According to LDA, orthorhombic NbMo2ReS8 in Pmm2, no. 25 has a calculated energy band gap of 0.00 eV. At the HSEsol level, trigonal GaAl2SbAs2 in P3m1, no. 156 shows a calculated energy band gap of 0.58 eV.